| crystal | space group | theory | shear modulus [GPa] | Young's modulus [GPa] |
|---|---|---|---|---|
| Al3AuLa | I4mm | DFT (r2SCAN) | 54 | 135 |
| Ti2CuSi4 | Cmcm | DFT (PBEsol) | 109 | 262 |
| Ir3Ge | I4/mcm | DFT (r2SCAN) | 118 | 313 |
| Ti4Ca4O11 | P1 | DFT (r2SCAN) | 86 | 219 |